DFT results

According to r²SCAN, tetragonal Al2Ga3N2Sb3 [I-4m2] has an average volume per atom of 20.2 A^3/atom.